Simulation summary

With DFT-PBE, we obtain for an atomically thin sheet of ordered Sn0.5Ge0.5Bi2Te4 (uniaxially strained in-plane by +3%, normal to a shortest lattice vector) an in-plane strain perpendicular to the loading direction of -0.611 %. Calculations on an atomically thin sheet of ScTeCl (uniaxially strained in-plane by +1.2%, normal to a shortest lattice vector) with DFT (LDA) yield an in-plane strain perpendicular to the loading direction of -0.371 %. With DFT-PBE, we obtain for an atomically thin sheet of NbWReS6 (uniaxially strained in-plane by -0.5%, normal to a shortest lattice vector) an in-plane strain perpendicular to the loading direction of 0.128 %. With DFT-PBE, we obtain for a sheet of ScSb3Se2Te4 (+2.4% uniaxial strain in its plane, at right angles to a shortest lattice vector) an in-plane strain perpendicular to the loading direction of -0.356 %. With DFT-PBEsol, we obtain for an atomically thin sheet of HfNbSe4 (uniaxially strained in-plane by -0.5%, normal to a shortest lattice vector) an in-plane strain perpendicular to the loading direction of 0.085 %. Calculations on an atomically thin sheet of MoReS2Te2 (uniaxial ε = +2.4% along the shortest lattice translation) with DFT-PBEsol yield an in-plane strain perpendicular to the loading direction of -0.490 %. With DFT (r2SCAN), we obtain for an atomically thin sheet of chromium thiobromide (CrSBr) (uniaxially strained in-plane by -1.2%, normal to a shortest lattice vector) an in-plane strain perpendicular to the loading direction of 0.138 %. Calculations on a sheet of Hf2ZrS2Se4 (+0.75% uniaxial strain in its plane, at right angles to a shortest lattice vector) with DFT (r2SCAN) yield an in-plane strain perpendicular to the loading direction of -0.147 %. Calculations on an atomically thin sheet of ordered W0.5Mo0.5S2 (uniaxially strained in-plane by +1%, normal to a shortest lattice vector) with DFT-PBEsol yield an in-plane strain perpendicular to the loading direction of -0.141 %. With DFT (r2SCAN), we obtain for an atomically thin sheet of TaTeSe (uniaxially strained in-plane by +1.6%, normal to a shortest lattice vector) an in-plane strain perpendicular to the loading direction of -0.497 %. With DFT-PBEsol, we obtain for an atomically thin sheet of NbMoS4 (uniaxially strained in-plane by +3%, normal to a shortest lattice vector) an in-plane strain perpendicular to the loading direction of -0.706 %. Calculations on an atomically thin sheet of NbW2S6 (uniaxial ε = -2.4% along the shortest lattice translation) with DFT (LDA) yield an in-plane strain perpendicular to the loading direction of 0.486 %.